AgPd5 (Cmmm), (010)-oriented surface, 17.6 Å slab by r²SCAN+D3(BJ)-ATM+SOC (remark: doubtful: it includes the strain energy of another functional's geometry) → surface energy γ 2.0 J/m²
CuAgF6 (R-3), Au at the Cu position (AuCu), site fraction 1/4 by mTASK → net spin magnetic moment per cell 2 μB, maximum spin magnetic moment on a single atom 0.968 μB
hexagonal GeO2 by DD-r²SCANH → computed max. energy gap near E_F 7.609 eV, computed HOMO-LUMO gap 7.609 eV; vs observed: band gap = 6.6 eV (hexagonal, quartz type)
CdHgV2O6 (P1) by r²SCAN+D3(BJ) → shear modulus (VRH average) 15.68 GPa, E_Hill 42.93 GPa, highest Γ-point phonon frequency of the simulation cell 1003 cm^-1, Poisson's ratio (Voigt–Reuss–Hill average) 0.369, v_L (polycrystal) 3.638 km/s, transverse wave speed c_T in a polycrystalline solid 1.659 km/s
Sn4AgPd (P4/mmm), (101)-oriented surface, 7.6 Å slab by PBEsol → work function Φ 4.2 eV
In2Ni9La (P4/mbm), (100)-oriented surface, 4.1 Å slab by r²SCAN+rVV10 → D(E) averaged from about 0.2 eV below to about 0.2 eV above E_F 0.876 states/eV per atom, spin polarisation in the vicinity of the Fermi level -57.66 %, maximum spin magnetic moment on a single atom 0.624 μB
Ti4CoAl3 (Cm) by LDA → D(E) averaged from about 0.4 eV below to about 0.4 eV above E_F 1.002 states/eV per atom
RhMg2 (I4/mmm), (110)-oriented surface, 6.7 Å slab by PBEsol → D(E) averaged from about 0.2 eV below to about 0.2 eV above E_F 0.489 states/eV per atom
TiHf2Te6 (P-3m1), Se at the Te position (SeTe) (site 1 of 3), site fraction 1/24 by rVV10 → D(E) averaged from about 0.4 eV below to about 0.4 eV above E_F 0.389 states/eV per atom
CoCa2C2N2 (Ibam) by PBEsol+DMFT → maximum long-time d-shell magnetic moment in the paramagnetic phase 0.137 μB, maximum short-time (τ = 0) d-shell moment 1.312 μB
Al2PAs (R3m), neutral missing As atom (VAs) (site 4 of 4), 48-site supercell, all Δμ = 0 relative to the elemental phases by HSE06 (remark: doubtful: it includes the strain energy of another functional's geometry) → defect formation enthalpy ΔH_f 4.6 eV
GaIn2P2Sb (Cm), (010)-oriented surface, 8.4 Å slab by SevenNet-l3i5 (machine-learned potential) → surface energy γ 0.5 J/m²
Zn2HgSe2Te (P3m1), (11-20)-oriented surface, 8.4 Å slab by MS0 → electron affinity (EA) 4.2 eV
Sn3Ti2Se10 (C2/m), two-dimensional structure, N = 2 layers by rVV10 (remark: doubtful: the cells may differ in a second way, such as a distortion that only some of them made, so their differences needn't come from the stated change) → D(E) averaged from about 0.2 eV below to about 0.2 eV above E_F 0.264 states/eV per atom
Cu2TiGe (P4/mmm) by HISS → D(E) averaged from about 0.4 eV below to about 0.4 eV above E_F 0.335 states/eV per atom
In4P2AsSb (Amm2), Se at the As position (SeAs) (site 2 of 2), site fraction 1/4 by HSE06 → computed max. energy gap near E_F 0.220 eV, computed HOMO-LUMO gap 0.000 eV